Calculated properties

| Crystal | Space group | Case | Theory | Remark | Result |
|---|---|---|---|---|---|
| heavily doped β-Ga2O3 (C2/m) in which Sb occupies 2.5% of the Ga positions (N_Sb = 9.5×10²⁰ cm⁻³) | - | periodic array of neutral dopants, site beside 6 O, at the undoped r2SCAN lattice, site symmetry m | DFT-r2SCAN | not checked against measurements | mean Sb nearest-neighbour bond length 2.219 Å; shortest bond length around Sb 2.170 Å; maximum nearest-neighbour distance of Sb 2.290 Å; Sb offset from the regular lattice position 0.14 Å; average first-nearest-neighbor (1NN) distance at the host site prior to substitution 1.998 Å; mean linear strain ε_lin if the fixed-cell constraint were released 0.455 % |
| amorphous SiO2 with 4.1 OH/nm² | - | band of the symmetric C-H stretch of CH2 bonded to C and N (one mode per cell) at the reacting site after the step O-H* + O-Hf(NEtMe)3* → (O)2Hf(NEtMe)2* + HNEtMe (earlier: Hf(NEtMe)4 binds at O-H and loses NEtMe as HNEtMe), slab model with a cell area of 1.5 nm² | rev-vdW-DF2 | such values missed their lab check in r2SCAN+rVV10; one small patch, and a learned potential made the glass; the product may have lower forms | harm. freq. 2884 1/cm |
| decomposition of adsorbed CH3NH to adsorbed CH3 and adsorbed NH on Al/Co-terminated CoAl(110) | - | - | rev-vdW-DF2 | this method missed its lab check | activation energy from the adsorbed reactant 1.27 eV |
| an isolated pair of neutral H and Se atoms | - | lowest electronic state found, head-on collision, by centre-of-mass energy | scalar-relativistic LDA | not checked against measurements | classical turning point at 1 eV 1.021 Å; classical turning point at 3 eV 0.966 Å; classical turning point at 10 eV 0.845 Å; classical turning point at 30 eV 0.677 Å; classical turning point at 100 eV 0.4609 Å; classical turning point at 300 eV 0.2948 Å |
| gaseous Me2SO2 | - | name: dimethyl sulfone | ωB97M-V//ωB97X-D3(BJ) | the ion is at best metastable | O 2p character of the excess-electron orbital in the fragmented anion 52 %; S 3p character of the excess-electron orbital in the fragmented anion 20 %; C 2p character of the excess-electron orbital in the fragmented anion 8 %; S 3s character of the excess-electron orbital in the fragmented anion 8 %; fraction of the fragmented anion's excess-electron orbital lying outside the occupied free-atom shells 7 %; root-mean-square radius of the orbital occupied by the excess electron in the dissociated anion 1.7 Å |
| Ag | - | structure optimized with r2SCAN | HSE06 + Boltzmann transport with a constant mean free path | the same calculation in r2SCAN missed its lab check | normal Hall coefficient at 295 K (low field, negative for n-type conduction) -0.695 ×10⁻¹⁰ m³/C |
| amorphous In-Ga-Zn oxide (In:Ga:Zn = 5:1:6) | - | Zn atom (bonded to 4 O at 1.94 to 2.12 Å), defect-free, quenched sample 4 | DFT-r2SCAN | such values missed their lab check; a learned potential made the glass | QCC C_Q for Zn-67 25.8 MHz; quadrupolar asymmetry 0.85 |
| bare zinc-blende ZnS(110) | - | - | PBEsol ΔSCF on r2SCAN+rVV10 geometries | its lab check passed, but had no case like this | sulfur 2p3/2 ionisation energy (interior line, approx. 4 Å below the surface, relative to vacuum, calibrated against a single measured line) 167.17 eV |
| adsorbate-free Cu(111) against model SiOCH (methylated a-SiO2, 2.8 Si-bound CH3 and 1.4 OH per square nanometre) | - | initial uptake of bis(ethylcyclopentadienyl)ruthenium after the inhibitor butanethiol (100 Pa; a layer with a one-molecule gap in each cell wherever it stays), precursor partial pressure 10 Pa | transition-state theory on r2SCAN+rVV10 (no better than guessing on published processes) | this method missed its lab check on sticking probabilities; first steps on ideal surfaces, not a film's selectivity; one patch of a glass that a learned potential made; the limits are for a further step that takes 1 s or no time; the slab may have a lower form; this approach missed its lab check on selectivity; uptake on Cu(111) may be too high; uptake on SiOCH may be too high | lower estimate of log10 of the relative uptake rate, Cu(111) vs. SiOCH, at T = 150 °C -4.0; upper bound on log10 of the uptake-rate ratio, Cu(111) to SiOCH, at 150 °C 0.0 |
| Co | P6_3/mmc, #194 | cleavage through a sheet of Li on Co sites in the (0001) plane, Γ_Li = 4.78 nm⁻² (1 per 4 primitive 2D cells), cell charge q = 0, cut between atomic planes spaced by 1.98 Å, post-cleavage state with Li on the geometry-optimized surface | DFT-PBEsol | - | electron work function (of the face with Li) 4.1 eV |
| InGaZnO4 in the amorphous phase | - | O atom (neighbours Zn at 1.93 Å (which has 4 O), Zn at 2.04 Å (5 O), In at 2.12 Å (5 O)), no defects, quench #3, broadening = 1 eV, energy calibrated to expt. ZnO peak | r2SCAN with half a core hole | such values missed their lab check; a learned potential made the glass | O K-edge absorption onset at a cross section of 0.25 Mb 530.73 eV; spectral centroid Ec of the oxygen K-edge absorption in the range 528 to 548 eV 538.40 eV; photon energy of the 1st of 3 absorption maxima at the oxygen K edge 533.9 eV; energy position of oxygen K-edge XANES peak 2 of 3 535.8 eV; position of the 3rd of 3 oxygen K-edge X-ray absorption peaks 538.7 eV |
| gaseous GaMe2(OAc) | - | name: (acetato)dimethylgallium | binary-encounter-Bethe (BEB) theory on Hartree-Fock orbitals with an ωB97M-V threshold | not checked against measurements | total cross section for ionization by electron impact at 10 eV 0.00719 Å²; total cross section for ionization by electron impact at 12 eV 0.267 Å²; total cross section for ionization by electron impact at 15 eV 1.12 Å²; total cross section for ionization by electron impact at 20 eV 4.23 Å²; total cross section for ionization by electron impact at 30 eV 9.16 Å²; total cross section for ionization by electron impact at 50 eV 13.7 Å² |